{"formula": "Al_In with added F near the a-HfO2/a-In2O3 interface", "case": "distance from interface 1 into the amorphous In2O3: 6.7 Å", "xc": "r2SCAN", "remark": "one site in one model; the glass itself may hold the carrier; includes a wider rearrangement of the stack; involves a charge at which the stack's own anions bond to each other; the same calculation in HSE06 missed its lab check", "transition level above valence band of amorphous In2O3 (+1/-1) [eV]": 0.87}